DFT results

## a-InGaZnO (In:Ga:Zn = 2:2:1), 11 non-hydroxyl O atoms (those within 4 Å of the defect) at interstitial H (charge -1; as a hydroxyl; nearest metals In at 2.5 Å, Zn at 2.5 Å, In at 2.9 Å, Zn at 3.0 Å and In at 3.2 Å)
r²SCAN results
remark: not checked against measurements; a learned potential made the glass; metals trap two of the electrons, and in HSE06 such forms are almost never as stable as charge +1; includes a lasting rearrangement of the glass; without the cell's charged background, about 0.2 eV higher per unit of positive charge
site-averaged initial-state O 1s CLBE shift relative to the same sites without the defect: -0.17 eV

## amorphous HfO2 film with TaN(001) top and bottom electrodes and 4.8 × 10¹⁴ cm⁻² of extra oxygen, model's 39 O atoms bonded to four Hf in the amorphous HfO2 in a stack
PBEsol on r2SCAN geometries results
remark: atoms' shifts narrowly missed their lab check; one small model of the interface; the stack has a lower, rebuilt form; the shift's zero is unsure by a few tenths of an eV
site-averaged initial-state O 1s XPS shift relative to the mean line 3 to 5.5 Å away from the metal in amorphous HfO2: 0.27 eV
minimum initial-state O 1s core-level shift relative to the mean line in amorphous HfO2 3 to 5.5 Å from the metal: -0.31 eV
maximum initial-state ΔEB(O 1s) relative to the mean EB at 3–5.5 Å from the metal in amorphous HfO2: 0.72 eV

## low-density non-crystalline InGaZnO4 (mass density 4.75 g/cm³), 13 O atoms (those within 4 Å of the defect) at an O vacancy holding two H (charge 0; as two H on metals; the missing O was bonded to 2 In and 1 Zn; nearest metals In at 2.1 Å, In at 2.5 Å, Zn at 2.5 Å, Zn at 2.6 Å and Zn at 3.7 Å)
r²SCAN results
remark: not checked against measurements; a learned potential made the glass
site-averaged initial-state O 1s CLBE shift relative to the same sites without the defect: 0.00 eV

## a-InGaZnO (In:Ga:Zn = 3:1:1), 12 O atoms (those within 4 Å of the defect) at an O vacancy (charge 0; the missing O was bonded to 3 In and 1 Ga; nearest metals Ga at 1.6 Å, In at 1.8 Å, In at 2.4 Å, In at 2.7 Å and In at 3.4 Å)
r²SCAN results
remark: not checked against measurements; a learned potential made the glass
site-averaged initial-state O 1s CLBE shift relative to the same sites without the defect: -0.04 eV

## a-InGaZnO (In:Ga:Zn = 10:1:1), 12 non-hydroxyl O atoms (those within 4 Å of the defect) at interstitial H (charge -1; as a hydroxyl; nearest metals In at 2.6 Å, In at 2.7 Å, In at 2.7 Å, In at 2.8 Å and In at 2.9 Å)
r²SCAN results
remark: not checked against measurements; a learned potential made the glass; it may ionize in a larger cell; metals trap two of the electrons, and in HSE06 such forms are almost never as stable as charge +1; without the cell's charged background, about 0.2 eV higher per unit of positive charge
site-averaged initial-state O 1s CLBE shift relative to the same sites without the defect: -0.02 eV

## amorphous In-Ga-Zn oxide (In:Ga:Zn = 2:1:1), 14 O atoms (those within 4 Å of the defect) at an O vacancy holding one H (charge +1; as H on metal; the missing O was bonded to 2 Ga and 1 Zn; nearest metals Ga at 1.9 Å, Zn at 1.9 Å, Ga at 2.4 Å, Ga at 2.4 Å and Ga at 3.4 Å)
r²SCAN results
remark: not checked against measurements; a learned potential made the glass; without the cell's charged background, about 0.2 eV higher per unit of positive charge
site-averaged initial-state O 1s CLBE shift relative to the same sites without the defect: 0.17 eV

## glassy Ga2O3, 14 O atoms (those within 4 Å of the defect) at an O vacancy holding one H (charge +1; as H on metal; the missing O was bonded to 3 Ga; nearest metals Ga at 1.7 Å, Ga at 1.9 Å, Ga at 2.1 Å, Ga at 3.3 Å and Ga at 3.4 Å)
r²SCAN results
remark: not checked against measurements; a learned potential made the glass; without the cell's charged background, about 0.2 eV higher per unit of positive charge
site-averaged initial-state O 1s CLBE shift relative to the same sites without the defect: 0.06 eV

## amorphous HfO2 on an amorphous In3GaZn2O8 substrate, model's 2 O atoms bonded to one Ga, one Hf and one In in the amorphous In3GaZn2O8 in a stack
PBEsol on HSE06 geometries results
remark: atoms' shifts narrowly missed their lab check; one small model of the interface
average initial-state O 1s core-level shift relative to the mean binding energy inside the amorphous In3GaZn2O8: -0.12 eV
minimum initial-state O 1s core-level shift relative to the mean line inside the amorphous In3GaZn2O8: -0.13 eV
max initial-state ΔEB(O 1s) relative to the average EB inside the amorphous In3GaZn2O8: -0.10 eV